Calculated properties

Within r²SCAN, AuMg₆Zn₂ (P3̄m1) is found to have an imaginary part of the interband dielectric function at 3 eV of 5.4 and an imaginary part of the interband dielectric function at 5 eV of 1.3.

Pd₃Sb₄U₃ (I4̄3d) was studied in r²SCAN, where its principal EFG component V_zz at the Sb site equals -14.3 ×10²¹ V/m², its η of the EFG at Sb equals 0.15, its Sb NQCC (absolute value) equals 188 MHz and its highest pure quadrupole resonance frequency of antimony equals 56.1 MHz.

Within r²SCAN, CdO₆SnTe (P321) is found to have an average partial charge on cadmium by Bader partitioning of 1.43 e, an average partial charge on tin by Bader partitioning of 2.61 e, an average partial charge on tellurium by Bader partitioning of 3.45 e and an average partial charge on oxygen by Bader partitioning of -1.25 e.

Within r²SCAN, Ca₂CuGe₂Si (Fmmm) is found to have a formation energy per atom of -0.58 eV per atom.